DFT results

Crystal	Space group	System	Theory	Remark	Result
Si₃Ge₅	Pmm2	neutral point defect Va_{Si} (next to 3 Ge and 1 Si), biaxial ε∥ = +0.75% in (100) ({110} in cubic indices), 32 atoms/cell	SCAN	-	calculated gap between filled and empty levels 0.000 eV
CdHgZnSe₃	Imm2	-	PBE	-	calculated gap between filled and empty levels 0.140 eV
Ga₆AsSb₅	P3m1	neutral point defect As_{Ga} (site 1 of 6), cell size N_atoms = 36	LDA	-	calculated gap between filled and empty levels 0.000 eV
carborundum	Cmc2₁	point defect In_{Si} (site 2 of 2), 25% In-doped, under +2% (112̄0) epitaxial strain	r²SCAN	-	calculated gap between filled and empty levels 0.000 eV
SnSSe	P3m1	N substituting for S (site 1 of 2), 1 in 8	HSE06	-	calculated gap between filled and empty levels 0.666 eV; net spin moment of the cell 1 μB; largest spin moment on one atom 0.591 μB
NaBeSb	P6₃/mmc	point defect Ga_{Be}, doped at 1 in 8, biaxially strained by -1.6% in the (0001) plane	HSE06	-	calculated gap between filled and empty levels 0.000 eV
SnPbS₂	P4/mmm	point defect Bi_{Pb}, substituted fraction x = 1/8	r²SCAN	-	calculated gap between filled and empty levels 0.000 eV
LaZnSbO	P4/nmm	-	PBE	-	calculated gap between filled and empty levels 0.000 eV
Al3B5N8	Cm	neutral N vacancy (site 7 of 8), 32-atom cell	r2SCAN+D4	-	calculated gap between filled and empty levels 0.000 eV
Si2SnGe	Pmm2	Al substituting for Si (next to 4 Sn), 1 in 12	PBEsol	-	calculated gap between filled and empty levels 0.000 eV
SnZrS₂Se₂	P3m1	vanadium substitutional on tin, substituted fraction x = 1/4	vdW-DF2	-	calculated gap between filled and empty levels 0.000 eV
In₄PAs₃	Amm2	point defect Pb_{In} (next to 2 As and 2 P), 25% Pb-doped	PBEsol	-	calculated gap between filled and empty levels 0.000 eV
Ga3PAsSb	P3m1	neutral Ga vacancy (next to 3 As and 1 Sb), 24-atom cell	HSE06	doubtful: the moment doesn't fit the electron count, so bands are partly filled on this k-mesh	calculated gap between filled and empty levels 0.000 eV; net spin moment of the cell 1.496 μB; largest spin moment on one atom 0.180 μB
gallium mononitride	Cmc2₁	point defect Zn_{Ga}, doped at 1 in 16, biaxially strained by -1.2% in the (112̄0) plane	PBEsol0	-	calculated gap between filled and empty levels 0.000 eV
SiGe	P3̄m1	neutral point defect Va_{Ge} (next to 1 Ge and 3 Si), (0001)-oriented, in-plane biaxial strain of -1.2%, supercell size 32 atoms	LDA	-	calculated gap between filled and empty levels 0.000 eV
Ga₂NP	P3m1	neutral point defect Va_{N} (site 1 of 3), cell size N_atoms = 36	PBE+D3	-	calculated gap between filled and empty levels 0.000 eV
Ga₃AlSb₄	Pm	neutral point defect Ga_{Al} (site 2 of 2), cell size N_atoms = 32	PBE	-	calculated gap between filled and empty levels 0.022 eV
gallium germanium telluride	-	neutral point defect Va_{Te} in a sheet, cell size N_atoms = 24	LDA	-	calculated gap between filled and empty levels 0.117 eV
In₃P₂Sb	P2	neutral point defect In_{P} (site 3 of 3), cell size N_atoms = 24	r²SCAN	-	calculated gap between filled and empty levels 0.000 eV
CdHg₂ZnTe₄	I4̄	neutral point defect Cd_{Zn}, cell size N_atoms = 32	PBEsol	-	calculated gap between filled and empty levels 0.017 eV
Ga₂InBAs₄	Pm	-	r²SCAN	-	calculated gap between filled and empty levels 0.028 eV
marcasite-type osmium diphosphide	Pnnm	neutral point defect Os_{P}, cell size N_atoms = 24	PBE	-	calculated gap between filled and empty levels 0.000 eV
In₂AlAs₃	I4̄m2	-	PBE	-	calculated gap between filled and empty levels 0.107 eV
WMoS₃Se	P3m1	point defect Nb_{W} (site 1 of 2), substituted fraction x = 1/6	GFN1-xTB (tight binding)	-	calculated gap between filled and empty levels 0.000 eV